cubic BaSrNiAsO6 [F-43m], +3% uniaxial strain along [001] by DFT (PBEsol) => volume 12 Å³/atom